Calculated properties

α-quartz SiO2 (P3221), Pb on Si's site, charge +1, spin 1/2, about C1 symmetry, nucleus: Pb with 4 O at 1.97 to 2.21 Å, part of the defect, 2.21 Å from the atom with the most spin / PBEsol on HSE06 geometries (remark: HSE06, which gave the structure, may spread the hole too far; the isotropic part lacks core polarization) / isotropic ²⁰⁷Pb hyperfine coupling a -189 MHz / axial ²⁰⁷Pb hyperfine coupling b (A∥ = a + 2b) -9.91 MHz